GFN1-xTB (tight binding) predicts that CSi5 (I-4m2) (+0.75% shear strain between [100] and [001]) has a N(E) within ~0.2 eV of E<sub>F</sub> of 0.048 states/eV per atom, an E<sub>strained</sub> − E<sub>unstrained</sub> of 0.228 meV per atom and a shear stress component of 0.545 GPa. RPBE predicts that AgNi2Sn (F-43m) has a N(E) within ~0.2 eV of E<sub>F</sub> of 0.657 states/eV per atom and a mean carrier speed at the Fermi energy of 5.452 10⁵ m/s. DFT (PBEsol) gives europium(II) telluride (Fm-3m) (+1% [111] uniaxial strain) (remark: doubtful) a N(E) within ~0.2 eV of E<sub>F</sub> of 0.728 states/eV per atom and a spin polarization near E<sub>F</sub> of 83.40 %. PBE+D3(BJ) predicts that Tl (Im-3m) has a N(E) within ~0.2 eV of E<sub>F</sub> of 0.463 states/eV per atom, a mean carrier speed at the Fermi energy of 12.46 10⁵ m/s, a free-carrier plasma energy averaged over all directions of 8.445 eV, a ⟨ρλ⟩ (orientational average) of 9.361 10⁻¹⁶ Ω m² and an energy with respect to the hexagonal close-packed structure of 6.47 meV per atom. optB88-vdW gives HfZrCN (P3m1) (+2.4% uniaxial strain along [1-100], other dimensions held) a N(E) within ~0.2 eV of E<sub>F</sub> of 0.324 states/eV per atom, a mean carrier speed at the Fermi energy of 5.001 10⁵ m/s, an E<sub>strained</sub> − E<sub>unstrained</sub> of 9.847 meV per atom and a uniaxial stress σ (positive in tension) of 10.48 GPa. vdW-DF2 predicts that CuAu-type BiNa has a N(E) within ~0.2 eV of E<sub>F</sub> of 0.485 states/eV per atom, a mean carrier speed at the Fermi energy of 8.788 10⁵ m/s, a free-carrier plasma energy averaged over all directions of 6.471 eV, an ab-plane unscreened plasma frequency of 7.555 eV, a Drude plasma energy ħω_p along the c axis of 3.386 eV and a ⟨ρλ⟩ (orientational average) of 13.20 10⁻¹⁶ Ω m². PBE+D3(BJ) gives PbS<sub>4</sub>SiZn (R3m) (-1.5% isotropic strain within the (0001) plane) a N(E) within ~0.2 eV of E<sub>F</sub> of 0.237 states/eV per atom, an E<sub>strained</sub> − E<sub>unstrained</sub> of 3.994 meV per atom and an average of the two in-plane principal stresses (tension taken as positive) of -1.903 GPa. DFT-LDA predicts that bct Sn (I4/mmm) (+1.2% biaxial strain in the (110) plane) has a N(E) within ~0.2 eV of E<sub>F</sub> of 0.511 states/eV per atom, a mean carrier speed at the Fermi energy of 15.54 10⁵ m/s and an average of the two in-plane principal stresses (tension taken as positive) of 0.744 GPa.